Simulation summary

URb3F7 (space group Cm) was studied in r2SCAN+U, where its distance to the next valence band of its spin equals 0.07 eV.

WFeMg2O6 (space group P1) was studied in r2SCAN+U, where its distance to the next valence band of its spin equals 1.12 eV.